Computed values

crystal, case, method, remark, "E_rem, lowest value among the sites found, any ligands sourced from the surface [eV]"
"Br-covered Al(100) at a coverage of 3.1 Br atoms/nm², starting from the clean surface", "removal of one surface atom as AlBr(g), surface area of 1.27 nm² per cell", r²SCAN+rVV10, "not checked against measurements; a rebuilt layer, which a real surface needn't reach; an upper bound", 2.37
initially bare amorphous Al2O3 surface at an adsorbed HBr coverage of 2.7 nm⁻², "removal of one surface atom as AlBr3(g), surface area of 1.11 nm² per cell", RPBE//r²SCAN+rVV10, "not checked against measurements; a rebuilt layer, which a real surface needn't reach; an upper bound; one patch of a glass that a learned potential made", 5.59